Simulation summary

Q: What does PBEsol on HSE06 geometries give for Tc_Ti in tetragonal SrTiO3 (charge +2, spin 1/2, about C1 symmetry, nucleus: Tc with 6 O at 1.82 to 1.98 Å, part of the defect and with the most spin) (remark: not checked against measurements; some of the distortion may be the host's own)?
A: The quadrupole coupling eQVzz/h of ⁹⁹Tc is -3.57 MHz.

Task: estimate the PBEsol on HSE06 geometries result for Tc_Al in α-Al2O3 (R-3c) (charge +2, spin 1, about C1 symmetry, nucleus: Tc with 6 O at 1.85 to 1.99 Å, part of the defect and with the most spin) (remark: not checked against measurements; the sign means little, as η is near 1).
Answer: quadrupole coupling eQVzz/h of ⁹⁹Tc 37.1 MHz